Simulation summary

Crystal & Space group & System & Theory & Result \\
\hline
FeSi₂ & P4/mmm & sodium-for-iron substitution, x_Na = 25% & DFT-HSE06 & density of states within about 0.4 eV of the Fermi energy 0.127 states/eV per atom; spin polarisation in the vicinity of the Fermi level 96.61 %; total spin moment per cell 2.995 Bohr magnetons; maximum spin magnetic moment on a single atom 1.450 Bohr magnetons \\
Mo₂SiGe₃ (010) surface & Cm & d_slab = 8.2 Å & DFT-r2SCAN & surface energy γ 2.2 J/m2 \\